Compound & Symmetry & Case & Functional & Result \\
\hline
Ti6NbN7 & R-3m & -2.25% uniaxial strain along [0001] & GGA-PBE & a-axis lattice constant 3.035 Å; lattice parameter c 50.86 Å; calculated density 5.871 g/cm³; average distance from each atom to its closest neighbor 2.122 Å; shortest bond length from Ti to its first coordination sphere 2.107 Å; longest center-to-vertex distance in the Ti coordination polyhedron 2.126 Å \\
Rb2SrPbBr6 & P21/c & -3.6% uniaxial strain along [100], other dimensions held & PET-OMat-S (machine-learned potential) & strain energy 4.675 meV per atom; applied uniaxial stress (σ > 0 for tension) -1.055 GPa \\
rhombohedral Ni$_{2}$PdPt & R3m & - & EAM (force field) & Voigt–Reuss–Hill shear modulus 58.14 GPa; VRH Young's modulus 158.0 GPa; C$_{11}$ 283.2 GPa; C$_{12}$ 153.8 GPa; C$_{13}$ 130.7 GPa; C$_{33}$ 286.5 GPa \\
rhombohedral AlBiO$_{3}$ & R3c & -1% biaxial strain in the (0001) plane & CHGNet 0.3.0+D3(BJ) (machine-learned potential) & cell volume per atom 10.9 Å³/atom \\
trigonal Al$_{2}$GaIn$_{3}$N$_{6}$ & P3m1 & +1.5% uniaxial strain along [1-100] & GGA-PBEsol & CBM effective mass 0.10 m_e \\
trigonal Al$_{2}$SeS & P-3m1 & on the lattice of Ga2SeS & GW (G₀W₀@PBE) & calculated bandgap 1.91 eV \\
trigonal CSi$_{7}$ & P3m1 & at 3 GPa & LDA & cell volume per atom 16.8 Å³/atom \\
bismuth telluride (Bi$_{2}$Te$_{3}$) & - & isolated sheet, -0.5% biaxial strain in its plane & GGA-PBE & E$_{vac}$ − E$_{VBM}$ 5.40 eV \\
hexagonal SrKCO$_{3}$F & P-6m2 & +1.5% uniaxial strain along [0001], other dimensions held & r²SCAN & low-frequency dielectric constant 10.3 \\
rhombohedral AgCo$_{3}$Nb$_{2}$ & R-3m & - & LDA & DOS near E$_{F}$ (about ±0.2 eV) 1.925 states/eV per atom; spin polarization P close to the Fermi level -21.61 %; maximum local spin moment 1.086 μ_B \\
orthorhombic GeSi$_{3}$O$_{8}$ & Cmmm & +3% biaxial strain in the (001) plane & GGA-PBE & orientationally averaged effective hole mass (harmonic average) 1.430 m_e \\
orthorhombic strontium stannate (SrSnO$_{3}$) & Imma & -1.5% biaxial strain in the (001) plane & GGA-PBE & strain energy 5.369 meV per atom; ⟨σ$_{∥}$⟩ (tension positive) -4.117 GPa \\